## Os₂Ca₂SiGeC [Cm, monoclinic]
r2SCAN meta-GGA results
ρ_calc: 7.649 g/cm^3
average nearest-neighbour interatomic distance: 2.263 Å
unit-cell parameter a: 11.07 Å
cell length b: 4.107 Å
unit-cell parameter c: 7.132 Å
conventional unit-cell parameter β: 129.8 deg

## MgCaGe [P6₃/mmc, hexagonal]
DFT (PBEsol) results
ρ_calc: 3.356 g/cm^3
average nearest-neighbour interatomic distance: 2.854 Å
unit-cell parameter a: 4.612 Å
unit-cell parameter c: 7.360 Å
avg. NN distance at the Mg site (3 neighbors): 2.663 Å

## PtAgCu [P3m1]
r2SCAN meta-GGA results
ρ_calc: 13.81 g/cm^3
average nearest-neighbour interatomic distance: 2.647 Å
unit-cell parameter a: 2.761 Å
unit-cell parameter c: 6.675 Å
avg. NN distance at the Pt site (12 neighbors): 2.763 Å

## La7YSe12 [C2]
HSE06 hybrid DFT results
ρ_calc: 4.843 g/cm^3
average nearest-neighbour interatomic distance: 2.953 Å
unit-cell parameter a: 8.832 Å
cell length b: 25.66 Å
unit-cell parameter c: 7.477 Å
conventional unit-cell parameter β: 125.6 deg